Calculated properties

formula & symmetry & theory & result \\
\hline
K1 Li1 Mg1 Te2 & P3m1 & r²SCAN & heat of formation -1.2 eV/atom \\
Ni2 Sb1 Zr1 & P6$_{3}$/mmc & r²SCAN & calculated density 8.68 g/cc; E$_{compound}$ − E$_{competing}$ phases 30 meV per atom; E$_{coh}$ 4.97 eV/atom; N(E$_{F}$) 0.71 per eV per atom \\
Br1 Cl5 Pt3 & C2 & rev-vdW-DF2 & heat of formation -0.4 eV/atom \\
Al8 Lu1 Ni4 & I4/mmm & r²SCAN & calculated bandgap energy 0.0 eV \\